interstitial H near the interface of SiO2 on Si0.75Ge0.25(110) strained to Si, 0.6 Å into the Si0.75Ge0.25 from interface 2, bonded to 1 O at charge +1, bonded to 1 Si at charge -1; HISS (remark: one site in one model; a metastable level in HSE06; the same calculation in HSE06 missed its lab check); ε(0/-1) − E_VBM, Si0.75Ge0.25 0.59 eV